First-principles data

| compound | system | theory | remark | Bader charge of Sb (ground state) [e] |
|---|---|---|---|---|
| (101) surface of α-cristobalite SiO2 with a single-silanol density of 4.9 nm⁻² | Sb atom (in C6H18ClGaSbSi2; bonded to Ga and 2 Si) of the adsorbed product of the step O-GaCl2* + Sb(SiMe3)3 → O-GaCl(Sb(SiMe3)2)* + SiMe3Cl (earlier: GaCl3 monomer binds at O-H and loses Cl as HCl), θ = 0.61 nm⁻² | r²SCAN on r²SCAN+rVV10 geometries | the product may have lower forms | -0.44 |